DFT results

## 4H-SiC, interstitial Rh atom (Rh$_{i}$), total spin moment of 2 μB in the +1 charge state and 1 μB in the 0 charge state, with a metastable structure in the +1 charge state
HISS results
remark: from an extrapolated curve; such barriers missed their lab check, and real ones can be far lower
classical hole trapping barrier from configuration-coordinate potential energy curves, defect charge 0 before capture: 0.46 eV

## wurtzite GaN (P63mc), interstitial Rh, net spin 1 μB at charge 0 and 0 μB at charge -1, in a metastable form at charge 0
HSE06 results
remark: from an extrapolated curve; such barriers missed their lab check, and real ones can be far lower
classical hole trapping barrier from configuration-coordinate potential energy curves, defect charge -1 before capture: 1.79 eV

## zinc-blende GaAs (F$\bar{4}$3m), Mn incorporated on the Ga sublattice (Mn$_{Ga}$), spin magnetic moments of 4 and 5 μB in charge states 0 and -1, respectively
DD-r2SCAN results
remark: depends on the cell's size; from an extrapolated curve; such barriers missed their lab check, and real ones can be far lower
classical hole trapping barrier from configuration-coordinate potential energy curves, defect charge -1 before capture: 0.18 eV

## bixbyite In$_2$O$_3$, Cr incorporated on the In sublattice (Cr$_{In}$), on In bonded to 6 O at 2.18 Å on average, magnetization 2 μB per cell at charge +1 and 3 μB per cell at charge 0, not the lowest-energy form at charge +1
HISS results
remark: the host also self-traps holes; from an extrapolated curve; such barriers missed their lab check, and real ones can be far lower
classical hole trapping barrier from configuration-coordinate potential energy curves, defect charge 0 before capture: 0.00 eV

## wurtzite AlN (P63mc), interstitial H, net spin 0 μB at charge +1 and 1 μB at charge 0, in a metastable form at charge 0
r²SCAN results
remark: one charge is never the lowest (negative U); from an extrapolated curve; such barriers missed their lab check, and real ones can be far lower
classical electron-capture energy barrier from the crossing of the configuration-coordinate curves, initial charge +1: 0.16 eV
activation barrier for capture of an electron at charge +1, Marcus model: 0.18 eV
Marcus hole-capture barrier, q = 0: 1.21 eV

## beta-Ga$_2$O$_3$, Te incorporated on the O sublattice (Te$_{O}$), 3-fold Ga-coordinated O site, mean distance 1.91 Å, total magnetic moment 1 μB for q = +3 and 0 μB for q = +2
r²SCAN results
remark: one charge is never the lowest (negative U); the host also self-traps holes; such barriers missed their lab check, and real ones can be far lower
classical hole trapping barrier from configuration-coordinate potential energy curves, defect charge +2 before capture: 0.01 eV
Marcus hole-capture barrier, q = +2: 0.01 eV

## baddeleyite-type HfO$_2$, Ir incorporated on the Hf sublattice (Ir$_{Hf}$), total spin moment of 1 μB in the -4 charge state and 0 μB in the -5 charge state, with a metastable structure in the -5 charge state
r²SCAN results
remark: one charge is never the lowest (negative U); an unsure charge correction; such barriers missed their lab check, and real ones can be far lower
classical electron-capture energy barrier from the crossing of the configuration-coordinate curves, initial charge -4: 0.24 eV
activation barrier for capture of an electron at charge -4, Marcus model: 0.22 eV

## MgO (Fm-3m), S on O's site, net spin 0 μB at charge +2 and 1 μB at charge +1
HSE06 results
remark: one vibration describes it poorly; such barriers missed their lab check, and real ones can be far lower
classical electron-capture energy barrier from the crossing of the configuration-coordinate curves, initial charge +2: 1.36 eV
classical hole trapping barrier from configuration-coordinate potential energy curves, defect charge +1 before capture: 0.54 eV

## diamond-cubic Ge, Ni on a lattice site (Ni$_{Ge}$), spin magnetic moments of 2 and 1 μB in charge states 0 and -1, respectively
DD-r2SCAN results
remark: the spin is unsure; the carrier changes its orbital on the way; from an extrapolated curve; such barriers missed their lab check, and real ones can be far lower
classical hole trapping barrier from configuration-coordinate potential energy curves, defect charge -1 before capture: 0.01 eV
Marcus hole-capture barrier, q = -1: 0.03 eV

## beta-Si3N4 (P63/m), Si on N's site, on the N site with 3 Si neighbours at a mean 1.73 Å, net spin 1 μB at charge +2 and 0 μB at charge +1
HISS results
remark: such barriers missed their lab check, and real ones can be far lower
classical hole trapping barrier from configuration-coordinate potential energy curves, defect charge +1 before capture: 0.02 eV
Marcus hole-capture barrier, q = +1: 0.03 eV

## diamond cubic Si, Ni on a lattice site (Ni$_{Si}$), spin magnetic moments of 0 and 1 μB in charge states 0 and -1, respectively
r²SCAN results
remark: the spin is unsure; the carrier changes its orbital on the way; from an extrapolated curve; such barriers missed their lab check, and real ones can be far lower
classical electron-capture energy barrier from the crossing of the configuration-coordinate curves, initial charge 0: 0.11 eV

## alpha-Al2O3 (R-3c), interstitial Ru, net spin 1 μB at charge -1 and 0 μB at charge -2
HISS results
remark: one charge is never the lowest (negative U); such barriers missed their lab check, and real ones can be far lower
classical electron-capture energy barrier from the crossing of the configuration-coordinate curves, initial charge -1: 0.01 eV
activation barrier for capture of an electron at charge -1, Marcus model: 0.01 eV

## monoclinic ZrHfO$_4$ (Pc), Mn incorporated on the Hf sublattice (Mn$_{Hf}$), spin magnetic moments of 2 and 3 μB in charge states +1 and 0, respectively
HSE06 results
remark: the spin is unsure; may be a broken-symmetry spin state; the host also self-traps holes; such barriers missed their lab check, and real ones can be far lower
classical hole trapping barrier from configuration-coordinate potential energy curves, defect charge 0 before capture: 0.01 eV
Marcus hole-capture barrier, q = 0: 0.02 eV

## sinoite (Si$_2$N$_2$O), missing O atom (V$_{O}$), spin magnetic moments of 0 and 1 μB in charge states 0 and -1, respectively
HISS results
remark: such barriers missed their lab check, and real ones can be far lower
classical electron-capture energy barrier from the crossing of the configuration-coordinate curves, initial charge 0: 0.00 eV
activation barrier for capture of an electron at charge 0, Marcus model: 0.00 eV

## InGaZnO4 (P2/m), N on O's site next to a vacancy of O, with its cations ordered, on the O site with 2 Ga + 2 Zn neighbours at a mean 2.03 Å and the O site with 3 In + 1 Zn neighbours at a mean 2.12 Å, net spin 0 μB at charge +3 and 1 μB at charge +2
HISS results
remark: one charge is never the lowest (negative U); a lower electronic state was found; the pair isn't bound at some charges; one vibration describes it poorly; such barriers missed their lab check, and real ones can be far lower
classical hole trapping barrier from configuration-coordinate potential energy curves, defect charge +2 before capture: 0.96 eV

## CuAu-type GaInAs$_2$, Ga-on-As antisite defect (Ga$_{As}$), spin magnetic moments of 0 and 1 μB in charge states 0 and -1, respectively
r²SCAN results
remark: one charge would lose its carrier to a band; such barriers missed their lab check, and real ones can be far lower
classical electron-capture energy barrier from the crossing of the configuration-coordinate curves, initial charge 0: 0.09 eV
activation barrier for capture of an electron at charge 0, Marcus model: 0.09 eV
Marcus hole-capture barrier, q = -1: 0.07 eV